We ran LDA on PBEsol geometries on V randomly substituted for Al in nickel monoaluminide (space group Pm-3m, cubic) (6% of Al sites or 2.8 defects per 100 total sites, initial magnetic moments parallel) and found that its average local moment magnitude is 0.00 μ_B and its maximum absolute atomic magnetic moment is 0.55 μ_B.